[r2SCAN meta-GGA] m-HfO2, titanium dopant on a hafnium site paired with a magnesium dopant on a hafnium site, q = -2 (remark: such values missed their lab check): initial-state chemical shift of the oxygen 1s binding energy, referenced to the perfect lattice, for the atom with the higher value of 2 distinct kinds lying 4.1 Å from the centre of the defect = -0.51 eV
[r2SCAN meta-GGA] corundum (Al2O3), germanium dopant on an aluminum site paired with a calcium dopant on an aluminum site, q = 0 (remark: such values missed their lab check): initial-state O 1s core-level binding-energy shift relative to the perfect crystal, averaged over 3 atoms 1.6 Å from the defect center = 0.12 eV, initial-state O 1s core-level binding-energy shift relative to the perfect crystal, averaged over 3 atoms 2.8 Å from the defect center = -0.84 eV, initial-state O 1s core-level binding-energy shift relative to the perfect crystal, averaged over 3 atoms 2.9 Å from the defect center = 0.61 eV, initial-state O 1s core-level binding-energy shift relative to the perfect crystal, averaged over 2 atoms 4.6 Å from the defect center = -0.34 eV